Computed values

insertion reaction MoO2Br2 + SiH2 → MoO2(SiH2Br)Br in the gas phase / CCSD(T)//ωB97X-D3(BJ) (remark: the same calculation in ωB97M-V missed its lab check on transition metals' reaction enthalpies; a species has a lower, rearranged form) / ΔH of reaction at 298 K: -192.2 kJ mol⁻¹
the gas-phase protolysis SiHCl3 + CH3CH(CH3)OH → SiHCl2OCH(CH3)2 + HCl / PBE0-D3(BJ)//ωB97X-D3(BJ) / ΔH of reaction at 298 K: -23.6 kJ mol⁻¹
the gas-phase protolysis Cu(acac)2 + CH3OH → Cu(CH3O)(acac) + Hacac, Hacac: acetylacetone (enol), acac: acetylacetonate / r²SCAN-D4//ωB97X-D3(BJ) (remark: the same calculation in ωB97M-V missed its lab check on transition metals' reaction enthalpies) / ΔH of reaction at 298 K: 96.3 kJ mol⁻¹
vapor-phase conversion of RhCl(PF3)2 into Rh(NH2)2Cl(PF3)2 via N2H4 oxidative addition / PBE0-D3(BJ)//ωB97X-D3(BJ) (remark: the same calculation in ωB97M-V missed its lab check on transition metals' reaction enthalpies; a species has a lower, rearranged form; the path may end in a higher isomer of the product; a species is a high-lying triplet, not what would really form) / ΔH of reaction at 298 K: -4.7 kJ mol⁻¹
gas-phase reaction ZrCp2Cl2 + HF → ZrCp2FCl + HCl / PBE0-D3(BJ) (remark: not checked against measurements) / enthalpy change of the reaction at 298 K: -2.5 kJ mol⁻¹ / molar reaction entropy Δ_rS_m at 298 K and 1 bar: 12 J/(mol K)
gas-phase reaction MoCpH(CO)3 + NH3 → MoH(NH2)(CO)3 + CpH / ωB97M-V//PBE0-D3(BJ) (remark: not checked against measurements) / enthalpy change of the reaction at 298 K: 239.4 kJ mol⁻¹ / Gibbs free energy change of the reaction at 298 K and 1 bar: 229 kJ mol⁻¹ / Gibbs free energy change of the reaction at 500 K and 1 bar: 221 kJ mol⁻¹ / Gibbs free energy change of the reaction at 700 K and 1 bar: 213 kJ mol⁻¹
gas-phase reaction La(OiPr)3 → La(OH)(OiPr)2 + propene / ωB97M-V//PBE0-D3(BJ) (remark: not checked against measurements) / enthalpy change of the reaction at 298 K: 63.1 kJ mol⁻¹ / Gibbs free energy change of the reaction at 298 K and 1 bar: 8 kJ mol⁻¹ / Gibbs free energy change of the reaction at 500 K and 1 bar: -31 kJ mol⁻¹ / Gibbs free energy change of the reaction at 700 K and 1 bar: -72 kJ mol⁻¹
the gas-phase reaction ZnI2 + NH3 → ZnI(NH2) + HI / r²SCAN-D4//PBE0-D3(BJ) (remark: not checked against measurements) / enthalpy change of the reaction at 298 K: 127.7 kJ mol⁻¹